Calculations on triclinic CuC2N2S2 (P-1, No. 2) with r2SCAN+D3(BJ) (remark: not the ground state) yield a magnetic moment of 0.14 Bohr magnetons per atom.
With r²SCAN, we obtain for Ca2VO3 (Immm) (+1.6% uniaxial strain along [010]) a magnetic moment of 0.00 Bohr magnetons per atom.
Calculations on cubic intermetallic ScMnCo4 (F-43m, No. 216) (on the lattice of YMnCo4) with GGA-PBEsol yield a magnetic moment of 1.57 Bohr magnetons per atom.
Calculations on tetragonal intermetallic CoIrAg (I4mm, No. 107) with TPSS yield a magnetic moment of 0.73 Bohr magnetons per atom.
With HSE06+D3(BJ), we obtain for tetragonal barium manganese arsenide BaMnAs (P4/nmm, No. 129) (remark: doubtful: it relaxed to a cell whose proportions differ from the given one's by over 8%) a magnetic moment of 1.34 Bohr magnetons per atom.
With GGA-PBEsol, we obtain for CsCl-type cobalt monosilicide (Pm-3m, No. 221) a magnetic moment of 0.25 Bohr magnetons per atom.
With GGA-PBEsol, we obtain for cubic calcium zirconium manganese oxide Ca2ZrMnO6 (Fm-3m, No. 225) (remark: not the ground state) a magnetic moment of 0.30 Bohr magnetons per atom.
With AM05, we obtain for cubic intermetallic MoCr2Al (Fm-3m, No. 225) a magnetic moment of 0.72 Bohr magnetons per atom.
With revTPSS, we obtain for MoRu (Pm-3m) a magnetic moment of 0.36 Bohr magnetons per atom.
Calculations on tetragonal copper nitroprusside (CuFeC5N6O) (+1.2% biaxial strain in the (001) plane) with r²SCAN yield a magnetic moment of 0.07 Bohr magnetons per atom.
Calculations on monoclinic intermetallic NiCo4Pd (P2/m, No. 10) with optB88-vdW yield a magnetic moment of 1.26 Bohr magnetons per atom.
With r2SCAN+rVV10, we obtain for tetragonal intermetallic Sc4HfNbCo6 (I4/mmm, No. 139) a magnetic moment of 0.29 Bohr magnetons per atom.